{"compound": "interstitial H near the interface of SiO2 on relaxed Si0.75Ge0.25(001)", "system": "0.2 Å into the Si0.75Ge0.25 from interface 1, bonded to 2 Si at charge +1, bonded to 1 Si at charge -1", "method": "HISS", "remark": "one site in one model; its depth differs with its charge; the same calculation in HSE06 missed its lab check", "trap energy E_T − E_V for the +1/-1 transition, with respect to the Si0.75Ge0.25 valence band [eV]": 0.94}
{"compound": "near-interface hydrogen interstitial in HfO2/SiO2/strained Si0.75Ge0.25(001) (lattice-matched in plane to Si)", "system": "0.6 Å into the Si0.75Ge0.25 from interface 1, the upper (001) face of Si0.75Ge0.25 against SiO2, bonded to 2 Si at charge +1, bonded to 1 Si at charge -1", "method": "HISS", "remark": "one site in one model; a metastable level in HSE06; its rebonding leaves an atom further out short of a bond; the same calculation in HSE06 missed its lab check", "trap energy E_T − E_V for the 0/-1 transition, with respect to the Si0.75Ge0.25 valence band [eV]": 0.55}
{"compound": "Au on Si's site near the interface of pseudomorphic Si0.75Ge0.25 on Si(001)", "system": "2.1 Å from interface 1 on the Si0.75Ge0.25 side, site with 4 Si neighbors", "method": "TASK", "remark": "one site in one model", "trap energy E_T − E_V for the 0/-1 transition, with respect to the Si0.75Ge0.25 valence band [eV]": 0.24}